4H-SiC, Ge(Si)-Si(C) pair, hk configuration, Si(h) and C(k) sites, total magnetic moment 1 μ_B for q = +1 and 0 μ_B for q = 0 by HISS (remark: the same atoms are lower as another defect) → offset ΔQ of the potential energy curve minima for charge states +1 and 0 0.81 amu^½ Å, ΔR_max between charge states +1 and 0 0.06 angstrom
diamond cubic Si in Fd-3m, Sn on Si's site next to interstitial F, net spin 1 μB at charge 0 and 0 μB at charge -1, in a metastable form at charge 0 by HISS (remark: one charge is never the lowest (negative U)) → offset ΔQ of the potential energy curve minima for charge states 0 and -1 1.73 amu^½ Å, ΔR_max between charge states 0 and -1 0.13 angstrom
beta-Ga2O3 in C2/m, point defect Se(O), on O bonded to 3 Ga at 1.91 Å on average, magnetization 1 μB per cell at charge +3 and 0 μB per cell at charge +2 by HSE06 (remark: one charge is never the lowest (negative U)) → offset ΔQ of the potential energy curve minima for charge states +3 and +2 3.40 amu^½ Å, ΔR_max between charge states +3 and +2 0.22 angstrom
monoclinic HfO2 in P21/c, S on O's site next to a vacancy of O, on the O site with 3 Hf neighbours at a mean 2.08 Å and the O site with 3 Hf neighbours at a mean 2.08 Å, net spin 0 μB at charge +2 and 1 μB at charge +1, in a metastable form at charge +1 by r²SCAN (remark: it has rearranged away from the named sites) → offset ΔQ of the potential energy curve minima for charge states +2 and +1 4.10 amu^½ Å, ΔR_max between charge states +2 and +1 0.29 angstrom
diamond (C), Sn(C)-Vac(C) pair, spin magnetic moments of 1 and 2 μB in charge states +1 and 0, respectively by HISS → offset ΔQ of the potential energy curve minima for charge states +1 and 0 0.17 amu^½ Å, ΔR_max between charge states +1 and 0 0.01 angstrom